DFT results

[DFT-r2SCAN] TaW (space group Fd-3m): formation energy from the elements = -0.07 eV per atom